First-principles data

Within DFT-r2SCAN, Mg2CuAuAs2 in Pm is found to have a plasma frequency of 0.67 eV, a rms Fermi velocity of 3.61 ×10⁵ m/s, a resistivity times mean free path of 422 ×10⁻¹⁶ Ω m², a lowest plasma frequency of 0.58 eV, a highest plasma frequency of 0.79 eV and a resistivity times mean free path along best axis of 340 ×10⁻¹⁶ Ω m².
Within DFT-r2SCAN, PdEuSb in Pnma (remark: metallic, and in good metals electrons carry most of the heat) is found to have a bulk over shear modulus of 2.07, a longitudinal sound speed of 3.75 km/s, a transverse sound speed of 2.03 km/s, a mean sound speed of 2.27 km/s, a Debye temperature of 235 K and a minimum lattice thermal conductivity of 0.53 W/(m K).
Within DFT-r2SCAN, Sn4Ni4Ca3 in I-43m is found to have a states at Fermi level with spin-orbit coupling of 0.61 per eV per atom.
C15 Mn2U was studied in DFT-r2SCAN, where its plasma frequency equals 2.88 eV, its rms Fermi velocity equals 2.24 ×10⁵ m/s, its resistivity times mean free path equals 14.9 ×10⁻¹⁶ Ω m² and its spin polarisation of current equals -7 %.
Within DFT-r2SCAN, Tl2Rh2SnS6 in P-31m is found to have a band centre from the valence band top (filled shells, Sn 5s) of -7.59 eV, an electrons per atom (filled shells, Sn 5p) of 1.9, an electrons per atom (filled shells, S 3p) of 4.5 and a band centre from the valence band top (filled shells, S 3p) of -2.97 eV.
GaFrS2 in C2/c was studied in r2SCAN+rVV10, where its field gradient Vzz (S) equals -9.74 ×10²¹ V/m², its field gradient's asymmetry (S) equals 0.41, its quadrupole coupling size (S) equals 16.3 MHz and its highest NQR line (S) equals 8.40 MHz.
Within DFT-r2SCAN, Al5Pd2Hf in I4/mmm is found to have a colour CIELAB (L*) of 80, a colour CIELAB (a*) of 0.00, a colour CIELAB (b*) of 1 and a colour CIELAB (C*) of 1.
BiPbO2Br in Cmcm was studied in r2SCAN+SOC, where its valence spin splitting equals 0.00 meV, its valence spin splitting coefficient α equals 0.00 eV Å, its conduction spin splitting equals 0.00 meV and its conduction spin splitting coefficient α equals 0.00 eV Å.